Calculated properties

PBE0 predicts that Zn₂SrO₃ [Immm] has a theoretical band gap of 3.69 eV.
DD-RSH-CAM with spin-orbit coupling gives Zn₂SiS₄ [I4̄2m] a theoretical band gap of 4.84 eV.
DFT-HSE06 gives CuSbS₃ [R3̄] a theoretical band gap of 0.87 eV.
an optimally tuned hybrid with spin-orbit coupling predicts that ordered MgTe₀.₇₅Se₀.₂₅ [Pmn2₁] has a theoretical band gap of 3.93 eV.
DFT-r2SCAN gives InNbHfC [P6₃mc] a theoretical band gap of 0.00 eV.
DFT-HSE06 gives Hg₃SeS₂ [C2] a theoretical band gap of 2.39 eV.
DFT-HSE06 gives Cs₂Te₃ [Cmc2₁] a theoretical band gap of 1.16 eV.
As measured, BeO (P63mc) has a band gap of 10.6 eV. DFT-HSE06 predicts that beta-beryllium monoxide has a theoretical band gap of 9.09 eV.